Calculated properties

near-interface oxygen vacancy in a-HfO$_2$/a-InGa$_3$Zn$_2$O$_8$, 0.1 Å from interface 2 on the amorphous HfO$_2$ side; r²SCAN (remark: one site in one model; one charge is only metastable; the same calculation in HSE06 missed its lab check); transition level above valence band of amorphous InGa3Zn2O8 (+1/0) 1.73 eV
reaction Si(CH3)3(N(C(CH3)(NCH3))(CH3))* → Me-amd* + Si(CH3)3* on Ru(0001), Me-amd: N,N'-dimethylacetamidinate; optB88-vdW//rev-vdW-DF2 (remark: the same calculation in rev-vdW-DF2 missed its lab check); activation barrier from the adsorbed reactant 0.88 eV; energy of the transition state relative to the gas-phase reactant -1.17 eV
copper dialuminide (No. 140), Ir impurity, chemical-potential range limited by precipitation of the pure elements or by vacancies forming spontaneously, without other compounds as competing phases; PBEsol on r²SCAN geometries (remark: the same calculation in r2SCAN missed its lab check; this route is in doubt); equilibrium activation energy of diffusion by Al vacancies, from its most stable site (Cu-rich) 3.02 eV; equilibrium activation energy of diffusion by Al vacancies, from its most stable site (Al-rich) 4.07 eV
HfO$_2$:Ce in the polar orthorhombic phase at 12.5% cation substitution, the dopants filling adjacent (010) cation planes in turn, stress-free Hf$_{28}$Ce$_4$O$_{64}$ cell, monodomain, 1 = long axis, 3 = polarization direction with fluorite as the nonpolar reference; LDA (remark: not checked against measurements); elastic constant C11 398 GPa; elastic constant C22 404 GPa; elastic constant C33 393 GPa; elastic constant C23 148 GPa; elastic constant C13 142 GPa; elastic constant C12 165 GPa
the reaction CHCHCHC(C)CH* → CHCHCH* + CHCC* on Ni-terminated δ-Ni2Si(100) (axes b < a < c); r²SCAN+rVV10//rev-vdW-DF2 (remark: the same calculation in rev-vdW-DF2 missed its lab check); activation barrier from the adsorbed reactant 1.47 eV
AlH(CH$_3$)$_2$ + SiH$_2$I$_2$ → Al(CH$_3$)$_2$I + SiH$_3$I (gas-phase ligand exchange); r²SCAN-D4//ωB97X-D3(BJ) (remark: not checked against measurements); reaction enthalpy at 298 K -85.4 kJ/mol
amorphous In-Ga oxide (In:Ga = 3:1), O atom (bonded to 4 In; 2.70 Å from the defect) at an O vacancy holding two H (charge +2; as one H on metal and a hydroxyl; the missing O was bonded to 1 In and 2 Ga; nearest metals In at 1.8 Å, Ga at 1.8 Å, Ga at 2.7 Å, Ga at 2.9 Å and Ga at 3.5 Å); r²SCAN (remark: not checked against measurements; a learned potential made the glass; without the cell's charged background, about 0.2 eV higher per unit of positive charge; with the core hole its sign may differ); initial-state O 1s binding-energy shift (relative to its element's mean in the defect-free film) 0.16 eV; initial-state O 1s binding-energy shift (relative to the same atom without the defect) 0.19 eV
a-InGaZnO (In:Ga:Zn = 10:1:1), O atom (bonded to 4 In; 3.95 Å from the defect) at interstitial H (charge +1; as a hydroxyl; nearest metals Zn at 2.4 Å, In at 2.6 Å, Ga at 2.6 Å, In at 2.7 Å and In at 2.8 Å); HSE06 on r²SCAN geometries (remark: such values missed their lab check; a learned potential made the glass); quadrupole coupling C_Q of ¹⁷O 2.90 MHz
5-layer stack of WS2 in AbA BcB CbC BcB CaC stacking, registry given bottom first, anions in caps; HSE06-D3(BJ) on r²SCAN+rVV10 geometries (remark: not checked against measurements); electrostatic potential step (vacuum above minus below) -97.5 mV; out-of-plane 2D polarization (positive upward) -0.863 pC/m
gaseous ZrCp(OH), name: (cyclopentadienyl)(hydroxo)zirconium; binary-encounter-Bethe (BEB) theory on Hartree-Fock orbitals with an ωB97M-V threshold (remark: not checked against measurements; Hartree-Fock's electronic state may differ from DFT's); total electron-impact ionization cross section at 50 eV 17.3 Å²; total electron-impact ionization cross section at 70 eV 18.0 Å²; total electron-impact ionization cross section at 100 eV 17.4 Å²; total electron-impact ionization cross section at 200 eV 13.7 Å²; total electron-impact ionization cross section at 500 eV 8.05 Å²; total electron-impact ionization cross section at 1000 eV 4.88 Å²
zinc-blende Si$_{0.5}$Ge$_{0.5}$, gallium-vacancy pair (Ga$_\text{Si}$–V$_\text{Si}$), ordered alloy, total magnetic moment 0 μB for q = -1 and 1 μB for q = -2; HISS (remark: the same atoms are lower as another defect; the spin is unsure; a lower electronic state was found; the pair isn't bound at some charges; such values missed their lab check); vertical emission energy if radiative (electron capture at charge -1) 0.37 eV; vertical photoionization energy (electron release from charge -2) 0.64 eV; vertical emission energy if radiative (hole capture at charge -2) 0.71 eV; vertical photoionization energy (hole release from charge -1) 0.99 eV
isolated neutral As–Sb atom pair, lowest-energy state found, separate α and β spatial orbitals; scalar-relativistic ωB97M-V (remark: unlike r2SCAN's); net number of unpaired spins (0.5 Å apart) 2
attack of HF(aq) that breaks the Si–N bond of Si(NH$_2$)$_3$-N(SiH$_3$)$_2$ (a cluster representing silicon nitride), associative attack at 1 molar etchant, with 3 more water molecules included explicitly; ωB97M-V/SMD//B3LYP-D4 (remark: this method missed its lab check; probably overstates the barrier, as another protonated group would leave first; ωB97M-V's Si-N barriers are far below those from measured etch rates); Gibbs energy barrier at 25 °C (largest rise from the reactants or any minimum reached first, even off the path) 74.5 kJ/mol; log10 of the Eyring rate per bond in s⁻¹ (25 °C, 1 mol/L of etchant) -0.3
the aqueous cleavage of the Si-O bond of Si(CH3)2(OH)-OH (a cluster model of a low-k organosilicate) by H3PO4, 3 further explicit waters, etchant at 1 mol/L, direct path with no adduct; PBE0-D3(BJ)/SMD//B3LYP-D4 (remark: this method missed its lab check); Gibbs energy barrier at 25 °C (largest rise from the reactants or any minimum reached first) 89.8 kJ/mol; log10 of the Eyring rate per bond in s⁻¹ (25 °C, 1 mol/L of etchant) -2.9
polar orthorhombic (Pca21) Hf0.5Zr0.5O2 with La on 6.25% of the cation sites, Ti on 3.12% of the cation sites and compensating vacancies on 1.56% of the O sites, stress-free, one quasi-random Zr15Hf14La2TiO63 cell, single domain, axis 1 the long one and 3 along the polarization as counted from fluorite; PBEsol (remark: not checked against measurements); piezoelectric constant d33 -2.5 pm/V; piezoelectric constant d31 -3.0 pm/V; piezoelectric constant d32 -2.8 pm/V; piezoelectric constant d15 -4.2 pm/V; piezoelectric constant d24 9.3 pm/V; piezoelectric constant d33,f of a clamped film (along c) -4.34 pm/V
pristine (0001) face of the α polymorph of Al$_2$O$_3$, ordered monolayer of the thiol C6H5F9S (R-SH → RS* + H*, R = 1H,1H,2H,2H-perfluorohexyl, H* on a surface anion), 1-molecule cell, 2.56 molecules/nm²; r²SCAN+rVV10 on rev-vdW-DF2 geometries (remark: this kind of calculation missed its lab check; such changes were mostly too negative); change in work function on coating (the step in the vacuum level, with no band bending) 0.22 eV
pristine C54-TiSi$_2$(001), MoCl5 adsorbed on a full inhibitor layer of acetylacetone (enol) (bound by Hacac → C5H7O2* + H*; 2.6 per nm²), surface cell area 1.57 nm²; transition-state theory on r²SCAN+rVV10 (remark: not checked against measurements; each molecule is taken to wait as the bound ion; the adsorbed precursor is ionized, so this holds only at about one per cell; the slab has a lower form; with estimated vibrations); Arrhenius activation energy of molecular desorption (400 °C) 2.21 eV; log10 of the prefactor of molecular desorption in s⁻¹ (400 °C) 16.8; log10 of the rate constant of molecular desorption in s⁻¹ (250 °C) -4.5; log10 of the rate constant of molecular desorption in s⁻¹ (400 °C) 0.3; log10 of the rate constant of molecular desorption in s⁻¹ (550 °C) 3.3
amorphous In-Ga-Zn oxide (In:Ga:Zn = 4:2:3), O atom (neighbours Ga at 1.79 Å (which has 4 O), Zn at 2.03 Å (4 O), In at 2.06 Å (5 O); 2.32 Å from the defect) at an O vacancy (charge +2; the missing O was bonded to 2 In, 1 Ga and 1 Zn; nearest metals Ga at 2.1 Å, In at 2.4 Å, In at 2.5 Å, Zn at 2.7 Å and In at 3.0 Å); r²SCAN with half a core hole (remark: such values missed their lab check; a learned potential made the glass); shift of the onset of the O K-edge absorption (relative to the same atom without the defect) 0.44 eV; shift of the centroid of the O K-edge absorption (relative to the same atom without the defect) -0.23 eV
free-standing (001) slab of monoclinic (P21/c) HfO$_2$ with 6 cation layers, both in-plane lattice parameters strained by +3%, bare faces; r²SCAN+rVV10 (remark: not checked against measurements; the k-mesh can miss a band edge); ionisation energy (mean of both faces) 7.19 eV; electron affinity (mean of both faces) 2.85 eV; theoretical band gap (counting any surface states) 4.34 eV
amorphous InGaZnO4 (cooled at 3 K/ps), O atom (bonded to 3 Ga and 1 Zn; 3.00 Å from the defect) at an O vacancy holding two H (charge 0; as two H on metals; the missing O was bonded to 2 In and 1 Ga; nearest metals Ga at 1.9 Å, In at 2.0 Å, In at 2.5 Å, Zn at 3.1 Å and Ga at 3.4 Å); HSE06 on r²SCAN geometries (remark: such values missed their lab check; a learned potential made the glass); quadrupole coupling C_Q of ¹⁷O 3.02 MHz
Si-H bond oxidation by H$_2$O$_2$ in water (SiGe cluster model Si(GeH$_3$)F$_2$-H), microsolvated by 3 additional H2O, c(etchant) = 1 mol/L, oxidation in multiple steps; ωB97M-V/SMD//B3LYP-D4 (remark: this method missed its lab check; the change with temperature is unreliable; probably too high, as this functional overestimates saddles with a long O-O bond); Gibbs energy barrier at 80 °C (largest rise from the reactants or any minimum reached first) 106.3 kJ/mol; log10 of the Eyring rate per bond in s⁻¹ (80 °C, 1 mol/L of etchant) -2.8
N vacancy in the near-interface region of Si$_3$N$_4$ on polar-face Al$_{0.25}$Ga$_{0.75}$N, 5.8 Å into Al$_{0.25}$Ga$_{0.75}$N from interface 2, N-polarity (000$\bar{1}$) face of Al$_{0.25}$Ga$_{0.75}$N touching Si$_3$N$_4$, 2 bonds to Al and 2 to Ga; TASK (remark: one site in one model; shallow levels aren't counted); stable charge with the Fermi level at the VBM of Al0.25Ga0.75N 3 e; stable charge with the Fermi level at the CBM of Al0.25Ga0.75N 0.00 e
diamond-cubic germanium, substitutional lithium (Li$_\text{Ge}$), charge state -3, Li relaxed off-center, resembling an interstitial–vacancy pair; HSE06 (remark: rough, as its electronic state depends on the k-points; rough, as an atom is too loosely held to be harmonic); stretching force constant between Li and Ge (the 3 nearest Ge among the neighbors of Li and of its starting site) 2.7 eV/Å²; stretching force constant between Li and Ge (the 4th to 6th nearest Ge among the neighbors of Li and of its starting site) 1.5 eV/Å²; stretching force constant between Li and Ge (the 7th to 8th nearest Ge among the neighbors of Li and of its starting site) 0.4 eV/Å²; stretching force constant between Li and Ge (the 9th nearest Ge among the neighbors of Li and of its starting site) 0.2 eV/Å²; stretching force constant between Li and Ge (the 10th to 12th nearest Ge among the neighbors of Li and of its starting site) 0.0 eV/Å²
surface-fluorinated wurtzite ZnO(10$\bar{1}$0), θ(F) = 11.9 nm⁻², reaction Zn(acac)2* → Zn vacancy + Zn(acac)2(g) at a top Zn atom (originally bonded to 4 F and 1 O), 1.34 nm² supercell; r²SCAN+rVV10 (remark: not checked against measurements; crowded by its periodic images; the surface is metastable, as it has a lower form); desorption energy of the etch product 3.07 eV
zinc-blende boron arsenide, Na$_\text{i}$ migration, path: the lowest for long-range travel, charge +1; r²SCAN (remark: not checked against measurements); migration barrier at a hydrostatic volume change of -1.5% 2.022 eV; migration barrier at a hydrostatic volume change of +1.5% 1.932 eV; migration barrier at -2% biaxial strain in the (001) plane in the most favourable orientation 2.061 eV; migration barrier at +2% biaxial strain in the (001) plane in the most favourable orientation 1.875 eV; migration barrier at -1% strain under uniaxial stress along [110] in the most favourable orientation 1.935 eV; migration barrier at +1% strain under uniaxial stress along [110] in the most favourable orientation 1.893 eV
NH$_2$* → NH* + H* on Co(0001); harmonic transition-state theory on rev-vdW-DF2 (remark: this method missed its lab check on barriers); log10 of the forward rate constant in s⁻¹ (200 °C) 7.5; log10 of the forward rate constant in s⁻¹ (300 °C) 8.5; log10 of the forward rate constant in s⁻¹ (400 °C) 9.1; log10 of the backward rate constant in s⁻¹ (300 °C, per site at unit coverages) 3.8
H in-diffusion saddle point at the (100)-oriented Cu surface, 1.7 hydrogen atoms nm⁻², on the path linking the energetically preferred shallow (≤ 2.15 Å) and deeper (2.15–4.3 Å) subsurface positions; rev-vdW-DF2; height of H above the clean surface's top atoms -2.24 Å; distance from H to the nearest Cu 1.61 Å; Bader charge of H -0.21 e
monoclinic zirconium dioxide (No. 14), iron-for-zirconium substitution (Fe$_\text{Zr}$), charge +1, spin 5/2, about C1 symmetry, nucleus: O with 1 Fe at 1.80 Å and 2 Zr at 2.17 to 2.21 Å, 1.8 Å from the atom with the most spin; HSE06; isotropic ¹⁷O hyperfine coupling a -6.09 MHz; axial ¹⁷O hyperfine coupling b (A∥ = a + 2b) -4.05 MHz; quadrupole coupling eQVzz/h of ¹⁷O -5.08 MHz; field-gradient asymmetry η 0.24; net spin on the atom (in its Voronoi cell) 0.124 electrons; net s spin on the atom (in its PAW sphere) 0.004 electrons
Ba2Pd (Pnma), r2SCAN structure, axes b < a < c; HSE06 + Boltzmann transport with a constant relaxation time (remark: the same calculation in r2SCAN missed its lab check on Hall coefficients for a constant mean free path; so anisotropic that a polycrystal's value can lie far from the mean); ordinary weak-field Hall coefficient at 295 K (negative if electron-like) (field along a) 37.8 ×10⁻¹⁰ m³/C; ordinary weak-field Hall coefficient at 295 K (negative if electron-like) (field along b) 14.0 ×10⁻¹⁰ m³/C; ordinary weak-field Hall coefficient at 295 K (negative if electron-like) (field along c) 10.1 ×10⁻¹⁰ m³/C; ordinary weak-field Hall coefficient at 295 K (negative if electron-like) (averaged over directions) 20.6 ×10⁻¹⁰ m³/C
wurtzite BeO (P63mc), In on Be's site, charge -1; PBEsol (partly with r²SCAN force constants) + T-matrix (remark: not checked against measurements; the defect's scattering is probably a little low; a weak resonance can come from the cell's size; from a small supercell, whose images affect the defect strongly); resonant phonon-scattering frequency 3.1 THz
gaseous GaHCl⁺, singlet, cation of: chlorohydridogallium; ωB97X-D3(BJ); Ga-H distance 1.513 Å; Ga-Cl distance 2.020 Å; Cl-Ga-H angle 180 degrees
h-boron nitride, calcium-for-boron substitution (Ca$_\text{B}$); r²SCAN+rVV10 (remark: the spin is unsure); unpaired electrons (charge +1) 2; unpaired electrons (charge 0) 1; unpaired electrons (charge -1) 0.0; local moment on the Ca atom (charge +1, in its PAW sphere) 0.00 μB; local moment on the Ca atom (charge 0, in its PAW sphere) 0.01 μB